Simulation summary

Q: What does r2SCAN+rVV10 give for a monoclinic MgWO4(110)/SiO2(001) [P4_12_12] stack, coincidence cell 2?
A: The work per unit area to separate the interface into two free surfaces is 1.93 J/m2, the shortest interfacial contact distance is 1.62 Å and the dipole-induced potential shift at the interface is -0.169 eV.

Q: What does r2SCAN+rVV10 give for Fm-3m La(111) on Im-3m W(111), fit 4?
A: The work per unit area to separate the interface into two free surfaces is 3.39 J/m2, the shortest interfacial contact distance is 2.73 Å and the contact potential V_c is -0.912 eV.

Q: What does r2SCAN+rVV10 give for a fcc Al(100)/monoclinic Li3TaO4(001) stack (remark: this method failed a lab check: work of separation)?
A: The work per unit area to separate the interface into two free surfaces is 0.735 J/m2.

Q: What does r2SCAN+rVV10 give for a tetragonal CdGeAs2(110)/cubic NaF(100) stack?
A: The work per unit area to separate the interface into two free surfaces is 0.185 J/m2, the shortest interfacial contact distance is 2.40 Å and the dipole-induced potential shift at the interface is 1.00 eV.

Task: estimate the r2SCAN+rVV10 result for a tetragonal Ga2Te5(100)/tetragonal CdAs2(100) stack.
Answer: work per unit area to separate the interface into two free surfaces 0.477 J/m2, shortest interfacial contact distance 2.80 Å and dipole-induced potential shift at the interface 1.16 eV

Task: estimate the r2SCAN+rVV10 result for an InSe(0001) [P6_3/mmc]/tetragonal MgF2(101) stack.
Answer: work per unit area to separate the interface into two free surfaces 0.220 J/m2, shortest interfacial contact distance 2.97 Å and dipole-induced potential shift at the interface -0.326 eV

Task: estimate the r2SCAN+rVV10 result for a tetragonal Sn(110)/cubic Ni3Ge(110) stack, coincidence cell 3.
Answer: work per unit area to separate the interface into two free surfaces 3.41 J/m2, shortest interfacial contact distance 2.53 Å and contact potential V_c 0.107 eV

Q: What does r2SCAN+rVV10 give for a zinc-blende BeTe(110)/monoclinic Ag2SiS3(001) stack?
A: The work per unit area to separate the interface into two free surfaces is 0.254 J/m2, the shortest interfacial contact distance is 2.88 Å and the dipole-induced potential shift at the interface is -0.464 eV.